Calculated properties

crystal, system, functional, remark, rise of the departing fragment at 14.8 fs [Å], rise of the departing fragment at 29.8 fs [Å], rise of the departing fragment at 46.3 fs [Å], rise of the departing fragment at 65.8 fs [Å], rise of the departing fragment at 92.8 fs [Å], rise of the departing fragment at 128.8 fs [Å]
"monoclinic HfO₂(001), aminated, with areal densities of 3.8 nm⁻² bridging NH₂ and 3.8 nm⁻² bridging OH", "recoil ejection of Hf(NH2) from the surface, 14.65 eV recoil along the outward surface normal applied to Hf(NH₂) as a unit, bridging ligands included, 5 Hf-O and 1 N-Hf surface bonds, Hf 2.15 Å beneath the topmost atom, 1.06 nm² supercell, T = 0 K, single MD trajectory, fragment taken as the kicked atoms with any ligands carried along, less any that detached", r2SCAN molecular dynamics, "may be off, as the trajectory didn't conserve energy well", 0.55, 1.04, 1.52, 2.00, 2.52, 3.02